First-principles data

Crystal; Space group; Case; Functional; Remark; Result
ZrCo2Al; Fm-3m; (110) surface, 10.6 Å film; HSE06; doubtful; density of states within about 0.2 eV of the Fermi level 0.293 states/eV per atom
AlRu2Sc3; P4/mmm, No. 123; (101) slab, 12.3 Å thick layer; r2SCAN; -; density of states within about 0.2 eV of the Fermi level 0.625 states/eV per atom
Zn5Ir2La5; -; film with its surfaces parallel to the (100) planes, thickness ≈ 12 Å, indices referred to the ordered cell; r2SCAN; -; density of states within about 0.2 eV of the Fermi level 0.853 states/eV per atom
Al5Rh6Hf; Cmmm, No. 65; (010) slab, 18.9 Å thick layer; SOGGA; -; density of states within about 0.2 eV of the Fermi level 0.448 states/eV per atom
Ga2PSb; -; film with its surfaces parallel to the (010) planes, t_film ≈ 7 Å, surface ∥ parent {11-20}_hex; LDA; doubtful; density of states within about 0.2 eV of the Fermi level 0.374 states/eV per atom
Pd8InSn2; Immm; (001) surface, 18.2 Å film; HSE06; doubtful; density of states within about 0.2 eV of the Fermi level 0.258 states/eV per atom
Zn3Cu2AuHf3; P-62m, No. 189; (10-10) slab, 12.0 Å thick layer; optB88-vdW; -; density of states within about 0.2 eV of the Fermi level 0.912 states/eV per atom
Ta4HfSi3; I4/mcm, No. 140; (101) slab, 9.0 Å thick layer; optB88-vdW; -; density of states within about 0.2 eV of the Fermi level 0.618 states/eV per atom
UAu2; P6/mmm; (10-10) surface, 4.1 Å film; r2SCAN; not the ground state; "density of states within about 0.2 eV of the Fermi level 0.813 states/eV per atom; spin polarisation near the Fermi level 63.11 %; largest spin moment on one atom 3.311 μB"
RuCoYGe2; I-4m2, No. 119; (100) slab, 10.1 Å thick layer; r2SCAN; -; density of states within about 0.2 eV of the Fermi level 0.680 states/eV per atom
Mo2NbTa; P4/mmm, No. 123; (110) slab, 4.5 Å thick layer; optB88-vdW; -; density of states within about 0.2 eV of the Fermi level 1.416 states/eV per atom
Ti3Se; Cmcm; (010) surface, 9.4 Å film; mBEEF; -; density of states within about 0.2 eV of the Fermi level 1.083 states/eV per atom
RhNbZr2; P4/mmm, No. 123; (110) slab, 9.3 Å thick layer; r2SCAN+SOC; -; density of states within about 0.2 eV of the Fermi level 0.967 states/eV per atom
Mo4VSi3; -; film with its surfaces parallel to the (101) planes, slab thickness of about 11 Å, indexed in the ordered cell, Mo atoms nearest the surface replaced with Nb; HSE06; -; density of states within about 0.2 eV of the Fermi level 0.541 states/eV per atom
AuInSb; F-43m; (110) surface, 4.7 Å film; LDA; -; density of states within about 0.2 eV of the Fermi level 0.474 states/eV per atom
SnCo2Zr2; Cmmm, No. 65; (100) slab, 3.9 Å thick layer; v2-sregTM; -; density of states within about 0.2 eV of the Fermi level 0.945 states/eV per atom
Sn2Ni4Sr; -; film with its surfaces parallel to the (101) planes, roughly 8 Å in thickness, outermost Ni sites occupied by Cu; r2SCAN; -; density of states within about 0.2 eV of the Fermi level 0.601 states/eV per atom
MgInSnBi; -; (110) film, about 7 Å thick (on the ordered crystal's own axes); PBEsol; -; density of states within about 0.2 eV of the Fermi level 0.566 states/eV per atom
Al2CuNiRu; I4mm, No. 107; -; HISS; -; density of states within about 0.2 eV of the Fermi level 0.248 states/eV per atom
Ag6Au7; R-3m, No. 166; (10-11) slab, 13.9 Å thick layer; r2SCAN; doubtful: the k-mesh, or the interpolation on it, may be too coarse; density of states within about 0.2 eV of the Fermi level 0.253 states/eV per atom
ZnBa; -; film with its surfaces parallel to the (110) planes, film thickness ~11 Å; MS-PBEl; -; density of states within about 0.2 eV of the Fermi level 0.883 states/eV per atom
Zr6CO2; P-31m, No. 162; (10-10) slab, 19.5 Å thick layer; N12; -; density of states within about 0.2 eV of the Fermi level 0.855 states/eV per atom
Ni2CaP4; Fddd, No. 70; (010) slab, 11.5 Å thick layer; optPBE-vdW; -; density of states within about 0.2 eV of the Fermi level 0.430 states/eV per atom
AlGaBa; P-6m2, No. 187; (11-20) slab, 13.3 Å thick layer; SCAN+rVV10; -; density of states within about 0.2 eV of the Fermi level 0.703 states/eV per atom
Ga2ZnPt2; P4/mbm, No. 127; (100) slab, 3.5 Å thick layer; PBEsol; -; density of states within about 0.2 eV of the Fermi level 0.668 states/eV per atom
La3BiSe2; P-3m1; (10-10) surface, 3.8 Å film; PBEsol; doubtful; density of states within about 0.2 eV of the Fermi level 0.334 states/eV per atom
InHfSe2; R3m, No. 160; (11-20) slab, 7.2 Å thick layer; HSE06; -; density of states within about 0.2 eV of the Fermi level 0.347 states/eV per atom
Cu2BSe3; Cmc21, No. 36; (100) slab, 16.4 Å thick layer; BEEF-vdW; -; density of states within about 0.2 eV of the Fermi level 0.640 states/eV per atom
Co5Ni2; -; (001) film, about 11 Å thick ({210} on the underlying cubic axes), with Ru for the outermost Co; HSE06; doubtful: the run may have ended in a false, metastable or unconverged electronic or spin state; "density of states within about 0.2 eV of the Fermi level 0.308 states/eV per atom; spin polarisation near the Fermi level -25.34 %; largest spin moment on one atom 2.139 μB"
RhNb3; Fm-3m, No. 225; (110) slab, 9.0 Å thick layer; r2SCAN+SOC; -; density of states within about 0.2 eV of the Fermi level 0.828 states/eV per atom
Ru2ZrSc; Fm-3m, No. 225; (110) slab, 4.5 Å thick layer; WC; -; density of states within about 0.2 eV of the Fermi level 1.157 states/eV per atom
In2Pt; -; film with its surfaces parallel to the (101) planes, roughly 11 Å in thickness, outermost In sites occupied by Al; HSE12; doubtful; density of states within about 0.2 eV of the Fermi level 0.387 states/eV per atom